With transition-state theory on rev-vdW-DF2//r2SCAN+rVV10 (no better than guessing on published processes), we obtain for the initial uptake of tricarbonyl(trimethylenemethane)ruthenium after the inhibitor 1,2,4-triazole (100 Pa; a layer with a one-molecule gap in each cell wherever it stays) on pristine TiN(100) against an amorphous SiO2 surface carrying 4.1 OH groups per nm² (10 Pa precursor partial pressure) (remark: this method missed its lab check on sticking probabilities; first steps on ideal surfaces, not a film's selectivity; one patch of a glass that a learned potential made; the limits are for a further step that takes 1 s or no time; the reference surface relaxed to a lower form; the slab has a lower form; this approach missed its lab check on selectivity; uptake on TiN(100) may be too low) a lower-bound log₁₀ uptake-rate ratio, TiN(100)/SiO2, at 250 °C of -6.2, a lower-bound log₁₀ uptake-rate ratio, TiN(100)/SiO2, at 350 °C of -5.3, an upper limit of the common logarithm of the ratio of the uptake rate on the (100) surface of TiN to that on SiO2 at 250 °C of -3.9 and an upper limit of the common logarithm of the ratio of the uptake rate on the (100) surface of TiN to that on SiO2 at 350 °C of -1.3.